Computed values

| Crystal | Symmetry | System | Functional | Remark | Result |
|---|---|---|---|---|---|
| amorphous Ga-Zn mixed oxide with a molar Ga-to-Zn ratio of 1:1 | - | O atom (bonded to 2 Ga and 1 Zn at 1.81 to 1.97 Å), defect-free, melt-quenched sample 3 | HSE06 on r2SCAN geometries | such values missed their lab check; a learned potential made the glass | NQCC C_Q for ¹⁷O 5.62 MHz |
| GaN(0001) with NH$_2$ on three of every four top Ga atoms and NH$_3$ on the fourth, with adsorbed SiF$_4$ | - | intact molecule, surface coverage 0.95 nm^-2 | r2SCAN+rVV10 | the slab has an unscreened polarization field | substrate deformation energy E$_{def}$,sub 0.02 eV; E$_{def}$(adsorbate) 0.02 eV; interaction energy of the deformed adsorbate and surface -0.39 eV; ΔE$_c$,nl on adsorption (nonlocal dispersion term) -0.18 eV; ΔZPE_ads 0.01 eV; highest-frequency harmonic mode of the adsorbate 1018 1/cm |
| near-interface O vacancy complexed with 2 H atoms for SiO$_2$ on the polar faces of GaN | - | depth 0.7 Å in a-SiO$_2$ from interface 1 with the Ga face (0001) of GaN | HSE | one site in one model; this method missed its lab check | isotropic 69Ga hyperfine parameter at the most spin-polarized atom in charge state +1 3076.3 MHz |
| rutile GeO$_2$ | - | substitutional Hg on the Ge site, spin state with total moment 2 μB for defect charge 0 and 1 μB for defect charge -1 | HSE | - | total mass-weighted distortion ΔQ (0/-1) 1.02 amu^½ Å; ΔR$_{max}$ between charge states 0 and -1 0.10 Å |
| gas-phase dissociative ionization e⁻ + ZrF4(NCMe) → ZrF4 + MeCN⁺ + 2 e⁻ | - | NCMe: acetonitrile | CCSD(T)//ωB97X-D3(BJ) | not checked against measurements | 0 K thermochemical limit for the reaction 12.91 eV |
| monoclinic HfO2(001) on amorphous SiO2 | - | Hf atom (bonded to 6 O at 2.02 to 2.81 Å; 3.1 Å from the defect's centre; 1.1 Å into the monoclinic HfO2 from the interface) at an O vacancy (charge -2; 3.4 Å into the monoclinic HfO2 from the interface) in a stack | PBEsol ΔSCF on HSE06 geometries | atoms' shifts narrowly missed their lab check; one small model of the interface; the frozen core made Hf's shifts 21% too large in test molecules | shift in the hafnium 4f binding energy from its average in the interior of the monoclinic HfO$_2$ in the structure without the defect -1.24 eV; Hf 4f ΔBE, initial-state part (ref. mean line inside defect-free m-HfO$_2$) -0.62 eV; core-hole screening contribution to the Hf 4f binding energy shift, referenced to the average over interior sites of defect-free m-HfO$_2$ -0.62 eV |
| gas-phase reaction B(CH$_3$)(NH$_2$)$_2$ + NH$_3$ → B(NH$_2$)$_3$ + CH$_4$ | - | - | transition-state theory with Eckart tunneling on PW6B95-D3(BJ)//ωB97X-D3(BJ) | the same calculation in ωB97M-V missed its lab check on rates | decadic logarithm of the reaction rate constant in cm³ per molecule per second at 100 °C in the high-pressure limit -41.5; decadic logarithm of the reaction rate constant in cm³ per molecule per second at 200 °C in the high-pressure limit -35.7; decadic logarithm of the reaction rate constant in cm³ per molecule per second at 300 °C in the high-pressure limit -31.8; decadic logarithm of the reaction rate constant in cm³ per molecule per second at 400 °C in the high-pressure limit -28.9 |
| gas-phase dissociation Sc(NH2)(NEtMe)2⁻ → Sc(NH2)(NEtMe)⁻ + NEtMe | - | - | ωB97M-V//ωB97X-D3(BJ) | not checked against measurements | energy change on dissociation at 0 K 3.23 eV |
| reaction Si(SiH$_3$)F$_2$-SiH$_3$ + H2O (Si-Si cleavage, aqueous, Si cluster model) | - | neat H₂O, associative path, 2 added explicit H₂O | ωB97M-V/SMD//B3LYP-D4 | this method missed its lab check | ΔE$_{el}$(separated reactants → reactant complex) -33.0 kJ/mol; ΔE$_{el}$(separated reactants → TS1, Si–O formation + H transfer) 12.1 kJ/mol; relative electronic energy of the adduct intermediate (separated reactants set to zero) -21.5 kJ/mol; SCF energy of TS2 relative to the separated reactants, Si-Si bond rupture with 2 H transfers 40.6 kJ/mol; electronic energy ΔE of the product complex referenced to the free reactants -146.1 kJ/mol |
| orthorhombic PbZrO$_3$ | - | substitutional Se on the O site, site 4f (2 Zr neighbours, ⟨d⟩ = 2.05 Å) | r2SCAN with HSE06 band edges | an unsure finite-size correction; a lower state may be missing; the host's gap is unsure | transition level ε(6+/0) measured from the VBM 1.11 eV; transition level ε(6+/0) measured down from the CBM 2.75 eV |
| rock salt ZnO with Li on 8.33% of the cation sites and Sc on 8.33% of the cation sites | - | stress-free, one quasi-random Zn40Li4Sc4O48 cell | r2SCAN+rVV10 | not checked against measurements | a-axis lattice constant 4.262 Å |
| initially clean Al(111) with 3.6 Br atoms added per nm² | - | recoil ejection of Br from the surface, kick along the outward normal to the Br atom, which has 1 Br-Al bond to the surface and is outermost, 0.83 nm² cell at 0 K, one trajectory after a recoil of 3.5 eV, the departing fragment being the kicked atoms with any ligands that hung on them, less any that have broken away | r2SCAN molecular dynamics | - | peak force opposing the fragment's departure 2.07 eV/Å; vertical rise of the escaping fragment at the force maximum 1.83 Å |
| non-crystalline SiO$_2$ bearing 4.1 surface OH groups per nm² | - | reaction (O)2Si(SiCl3)Cl* + H2O → (O)2Si(SiCl3)(OH)* + HCl (co-reactant's ligand exchange; following O-H* + Si2Cl6 → O-Si(SiCl3)Cl2* + HCl and then O-H* + O-Si(SiCl3)Cl2* → (O)2Si(SiCl3)Cl* + HCl; the grafted Si is bonded to two O of the surface; SiCl3 = trichlorosilyl), simulation box cross-sectional area: 1.45 nm2 | rev-vdW-DF2//r2SCAN+rVV10 | not checked against measurements; one patch of a glass that a learned potential made | E(pre-reaction complex) − E(surface) − E(gas-phase reactant) -0.51 eV; overall reaction energy ΔE (isolated reactants → isolated products) -0.07 eV; reaction energy ΔE from non-interacting reactants to adsorbed products, desorption not included -0.50 eV; energy required to desorb the gaseous product 0.42 eV |
| the reaction AlI4* → AlI3* + I* on Al/Cu-terminated η2-CuAl(001) (axes b < c < a) | - | - | rev-vdW-DF2 | this method puts whole depositions too far uphill | reaction energy with each species adsorbed separately -0.10 eV |
| interstitial Pb atom in amorphous hydrogenated silicon nitride, a-SiN:H, containing 20 at.% H | - | charge state q = 0, arithmetic mean over cells | HSE06 on r2SCAN geometries | not checked against measurements; the glass is a bond-switching model; a saddle is unconfirmed; the guest binds to a flaw of the glass in some cells; a lower path may be missing | effective migration barrier over 10 Å, measured from the lowest site 3.39 eV |
| Re(0001) with its terrace covered by 5.7 Cl per nm² | - | etch step *ReO3 + *Cl → ReO3Cl(g) (the Re is an adatom, and takes Cl from the terrace), periodic surface cell, 1.05 nm² in area | r2SCAN+rVV10 | not checked against measurements | ΔE$_{rxn}$ (to separated products) 4.05 eV; ΔE$_{rxn}$ before desorption of the products 0.90 eV; energy change on desorption of the gaseous product 3.16 eV; reaction energy to the most stable adsorbed product state found 0.74 eV; product desorption energy from the most stable adsorption geometry found 3.31 eV |
| Si-H bond cleavage in SiH(SiH$_3$)F-H (Si cluster model) by aqueous F⁻ | - | microsolvated by 3 extra waters, 1 mol/L etchant, associative route | ωB97M-V/SMD//B3LYP-D4 | this method missed its lab check | free energy of the pre-reaction complex with respect to the isolated reactants at 25 °C 25.4 kJ/mol; G(adduct intermediate) − G(separated reactants) at 25 °C -1.0 kJ/mol; ΔG‡ of TS2 (Si–H scission with H transfer, 25 °C) measured from the separated reactants 91.0 kJ/mol; product-complex free energy at 25 °C, referenced to the free reactants -79.3 kJ/mol |
| interstitial oxygen at the (113)[1$\bar{1}$0] Σ11 symmetric tilt grain boundary of fluorite NiSi$_2$ | - | one solute per 0.72 nm² of boundary area | r²SCAN | not checked against measurements; it's nearly two separate defects in one place; the fracture surfaces are metastable; the cut leaves faces that lie above the crystal's plain ones | Rice-Wang strengthening energy per solute atom (positive = strengthening, negative = embrittling), solute left at its as-cleaved site 1.26 eV; ΔW$_{sep}$ per unit area, no solute redistribution after cleavage 0.28 J/m²; interstitial-solute surface segregation energy, bulk NiSi$_2$ reference, as-cleaved solute position (negative for favorable segregation) -0.68 eV |
| SiHOC(CH$_3$)(CHC(CH$_3$)(O))* → SiOC(CH$_3$)(CHC(CH$_3$)(O))* + H* on Ir(100) | - | - | RPBE//rev-vdW-DF2 | the barrier may be far too high, as the top wasn't joined to the reactant; no saddle, as the path falls straight to the products | energy barrier of the proposed pathway from the adsorbed reactant 0.45 eV |
| hydroxylated m-HfO$_2$($\bar{1}$11) slab with 2.3 singly coordinated and 2.3 bridge-bonded OH groups per nm² of surface | - | C atom (in C9H23HfN3; bonded to H, N and C) of the adsorbed product of the step O-Hf(NEtMe)3* + O → O-Hf(NEtMe)2(NMeCHMe)* + OH (earlier: Hf(NEtMe)4 binds at O-H and loses NEtMe as HNEtMe), θ = 0.76 nm⁻² | PBEsol ΔSCF on r2SCAN+rVV10 geometries | its lab check passed, but had no case like this; the product may have lower forms; about the mean of a spin-split line | binding energy E$_b$ of the carbon 1s level with respect to the vacuum level of the surface without adsorbates (calibrated to one measured line) 289.58 eV |
| corundum (Al$_2$O$_3$) | - | defect pair of substitutional Ge on the Al site and substitutional La on the Al site, charge +2, spin 1/2, about C1 symmetry, nucleus: O with 4 Al at 1.88 to 2.24 Å and 1 O at 2.09 Å, with the most spin | HSE | - | site-projected net spin of p character (PAW sphere) 0.460 electrons |
| P63mc GaN containing 1.2×10²¹ cm⁻³ of Ti_Ga substitutional defects (2.78% of Ga sites) | - | periodic array of neutral dopants, undoped r2SCAN lattice, site symmetry m, no SOC | HSE06 on r2SCAN geometries | not checked against measurements; another form is close in energy, and other methods may prefer it | average energy of the spin-majority Ti d-derived level within the conduction band, referenced to the valence-band maximum 5.36 eV; E$_d$,min − E$_V$ for the majority-spin Ti d level in the conduction band 4.86 eV; top of the Ti d level for majority spin inside the conduction band, VBM-referenced 5.87 eV; occupancy of the majority-spin Ti d-like state in the CB 0.0 %; Ti-projected weight of the spin-majority Ti d states in the conduction band 47 % |
| TaN | P$\bar{6}$2m | vacancy-mediated migration of Ge, substituting for Ta, as a complex with a vacant Ta site | optB86b-vdW on r2SCAN geometries | the same calculation in r2SCAN missed its lab check; may not be converged with the cell's size; a structure wasn't relaxed in its final electronic state | activation energy of diffusion at a fixed vacancy concentration 4.40 eV |
| intermediate of the gas-phase ligand exchange TaCp(CO)4 + AlH3 → TaH(CO)4 + AlH2Cp | - | spin multiplicity 1, containing both the breaking and the forming bonds | ωB97X-D3(BJ) | - | Al–C distance (bond formed in the reaction) 2.13 Å; Mayer bond order for the aluminum–carbon bond established in the course of the reaction 0.68 |
| near-interface V_O–N defect in the o-Hf$_{0.5}$Zr$_{0.5}$O$_2$(100)/a-SiO$_2$ stack | - | 0.3 Å from interface 1, on the orthorhombic Hf$_{0.5}$Zr$_{0.5}$O$_2$ side | r²SCAN | one site in one model; a metastable level in HSE06; the passivant doesn't stay bonded at the defect; includes a wider rearrangement of the stack; the same calculation in HSE06 missed its lab check | position of the +4/+3 level above the valence-band top of orthorhombic Hf$_{0.5}$Zr$_{0.5}$O$_2$ 0.73 eV |
| bare CoSi2(111), ending in a Si-Co-Si trilayer | - | I atom (bonded to Si) of intact adsorbed SiI4, coverage 0.91 per nm² | RPBE ΔSCF on r2SCAN+rVV10 geometries | not checked against measurements; at best metastable, as a reacted form is lower; a charge-transfer final state, so the main line may lie higher | BE(I 3d5/2) + Φ(adsorbate-free surface) − BE(I 3d5/2, I bonded to Si in SiI$_4$ gas) -1.87 eV |
| amorphous In-Ga-Zn oxide (In:Ga:Zn = 3:1:1) | - | O atom (bonded to 2 In, 1 Ga and 1 Zn at 1.85 to 2.64 Å), defect-free, quenched sample 7 | HSE06 on r2SCAN geometries | such values missed their lab check; a learned potential made the glass | NQCC C_Q for ¹⁷O 3.88 MHz |
| HfZrO$_4$ | Pc | defect pair of substitutional F on the O site and substitutional N on the O site, polar orthorhombic phase, Hf and Zr in alternate (001) planes, charge -1, spin 1/2, on the O site with 1 Hf and 2 Zr at a mean 2.11 Å and the O site with 2 Hf and 2 Zr at a mean 2.19 Å, about C1 symmetry, nucleus: N with 2 Zr at 2.09 to 2.21 Å and 2 Hf at 2.11 to 2.17 Å, part of the defect, 4.65 Å from the atom with the most spin | r2SCAN on HSE06 geometries | in a test radical the isotropic part was over 25% off the all-electron value | isotropic part of the nitrogen-14 hyperfine tensor -0.04 MHz; ¹⁴N dipolar HFCC A$_{dip}$ (A∥ = A$_{iso}$ + 2A_dip) 0.03 MHz |
| bare W(110) surface | - | Cl atom (in ClTi; bonded to Ti, and to W of the surface) of the adsorbed product of the step TiCl2* → TiCl* + Cl* (earlier: TiCl4 dissociates at its bond to Cl, then the fragment gives Cl to the face), θ = 0.88 nm⁻² | PBEsol ΔSCF on r2SCAN+rVV10 geometries | not checked against measurements; the product may have lower forms | BE(Cl 2p3/2) + Φ(adsorbate-free surface) − BE(Cl 2p3/2, Cl bonded to Ti in TiCl$_4$ gas) -2.10 eV |
| non-crystalline InGaZnO$_4$ carrying 6.9 OH per nm² of surface | - | In atom (bonded to 3 C, and to O of the surface) of intact adsorbed (3-dimethylaminopropyl)dimethylindium, θ = 0.86 nm⁻² | PBEsol ΔSCF on r2SCAN+rVV10 geometries | its lab check passed, but had no case like this; one small patch, and a learned potential made the glass; the surface is metastable, as it has a lower form; partly dissociated, with a bond stretched by over 18%; its calibration, in a metal, may not carry over; a bond of the surface opens | binding energy E$_b$ of the indium 3d5/2 level with respect to the vacuum level of the surface without adsorbates (calibrated to one measured line) 448.50 eV |
| amorphous indium gallium zinc oxide with an atomic ratio of In:Ga:Zn = 2:1:2 | - | Ga atom (bonded to 5 O at 1.82 to 2.22 Å), defect-free, melt-quenched sample 6 | HSE06 on r2SCAN geometries | such values missed their lab check; a learned potential made the glass | NQCC C_Q for Ga-71 36.0 MHz |
| GaAs | F$\bar{4}$3m | ordered substitutional alloy with B occupying 1/8 of the Ga sites, Ga$_7$BAs$_8$ (F$\bar{4}$3m), uncharged cell, stretched in the [111] direction with all other strains free to relax | r²SCAN | the structure may change to another form before the highest stress | B-As bond length (most elongated bond of this type) under a tensile strain of 22.5% 3.918 Å |